First-principles data

r²SCAN+rVV10 run on InN (0001) surface, 2×2, In adatoms, otherwise adsorbate-free, reaction GaCl(g) → GaCl* (adsorption of a growth species), 1.30 nm² cell (remark: not checked against measurements; a bond of the slab itself opens; includes a rearrangement of the surface) finished: adsorption energy E_ads (negative if bound) = -2.11 eV
r²SCAN+rVV10 run on clean GaAs(001) with the c(4×4)β reconstruction, reaction P2(g) → P2* (adsorption of a growth species), 1.28 nm² cell (remark: not checked against measurements; a bond of the slab itself opens; includes a rearrangement of the surface) finished: adsorption energy E_ads (negative if bound) = -0.79 eV
RPBE run on BH3/RuAl(110), clean surface, coverage 1.00 per nm², intact (remark: the same calculation in r2SCAN+rVV10 missed its lab check; partly dissociated, with a bond stretched by over 18%) finished: E(adsorbate/surface) − E(surface) − ½E(B2H6) = -1.22 eV
ωB97M-V//r²SCAN+rVV10 run on clean InP(001)-2×4 with mixed dimers, reaction GaCH3(g) → GaCH3* (adsorption of a growth species), 2.77 nm² cell (remark: not checked against measurements; a bond of the slab itself opens) finished: adsorption energy E_ads (negative if bound) = -1.72 eV
rev-vdW-DF2 on r²SCAN+rVV10 geometries run on one O2 molecule on free-standing monolayer 1H-MoS2 with one S vacancy in the upper face (remark: r2SCAN+rVV10 missed its lab check on the few such cases measured; the molecule can also react with the sheet) finished: adsorption energy (in its physisorption well on the upper side, negative if bound) = -0.152 eV
rev-vdW-DF2 run on AlCl3/H(1 ML, fcc)/Ru(0001), coverage 0.99 per nm², intact (remark: not checked against measurements) finished: E(adsorbate/surface) − E(surface) − ½E(Al2Cl6) = 0.03 eV
vdW-DF2 run on AlCl3 adsorbed on bare Mo(110), coverage 0.89 per nm², intact (remark: the same calculation in r2SCAN+rVV10 missed its lab check; at best metastable, as a reacted form is lower in r2SCAN+rVV10) finished: E(adsorbate/surface) − E(surface) − ½E(Al2Cl6) = -1.26 eV
rev-vdW-DF2 on r²SCAN+rVV10 geometries run on single CO molecule on freestanding graphene with a pore formed by removing two fused rings (ten carbons) and capping each of the 8 edge atoms with one H (remark: r2SCAN+rVV10 missed its lab check on the few such cases measured) finished: E(physisorbed system) − E(clean surface) − E(free adsorbate) = -0.128 eV
ωB97M-V//r²SCAN+rVV10 run on BH3 adsorbed on hydroxylated monoclinic HfO2(-111), with 2.3 terminal OH and 2.3 bridging OH per nm², coverage 0.76 per nm², intact (remark: not checked against measurements) finished: E(adsorbate/surface) − E(surface) − ½E(B2H6) = -1.01 eV
rev-vdW-DF2 run on atomic hydrogen adsorbed on the Al–Sc-terminated (111) surface of Al3Sc, 1.1 H atoms/nm², most stable site (remark: this method missed its lab check on pure metals) finished: E_ads(H) vs. ½ H2(g) (exothermic if < 0) = -0.46 eV
rev-vdW-DF2 run on atomic B on the ferromagnetic Co(0001) surface, 2.1 B atoms/nm², most stable site (remark: this method missed its lab check on pure metals) finished: Ead of B with μ_B = E(BH3) − (3/2) E(H2) (gas-phase molecules, negative if exothermic) = -0.43 eV
RPBE-D3(0) on r²SCAN+rVV10 geometries run on one Ne atom on free-standing graphene with a divacancy (remark: r2SCAN+rVV10 missed its lab check on the few such cases measured) finished: E(physisorbed system) − E(clean surface) − E(free adsorbate) = -0.032 eV
RPBE-D3//r²SCAN+rVV10 run on AlCl3 adsorbed on fluorinated bixbyite In2O3(111) with 3.4 bridging F per nm², coverage 0.56 per nm², intact (remark: not checked against measurements; a bond of the surface opens) finished: E(adsorbate/surface) − E(surface) − ½E(Al2Cl6) = -1.58 eV
rev-vdW-DF2 run on AlMe3 adsorbed on bare Pd(111), coverage 0.95 per nm², intact (remark: the same calculation in r2SCAN+rVV10 missed its lab check; partly dissociated, with a bond stretched by over 18%) finished: ΔE_ads relative to ½ Al2(CH3)6(g) = -1.58 eV
rev-vdW-DF2 on r²SCAN+rVV10 geometries run on one O2 molecule on free-standing pristine hexagonal bilayer SiO2 (remark: r2SCAN+rVV10 missed its lab check on the few such cases measured) finished: E(physisorbed system) − E(clean surface) − E(free adsorbate) = -0.107 eV, energy at the in-pore minimum relative to the free gas = -0.078 eV
RPBE-D3(0) on r²SCAN+rVV10 geometries run on one He atom on free-standing monolayer h-BN with a triangular nine-atom hole (six B and three N) whose 9 rim atoms each carry one H (remark: r2SCAN+rVV10 missed its lab check on the few such cases measured) finished: E(physisorbed system) − E(clean surface) − E(free adsorbate) = -0.033 eV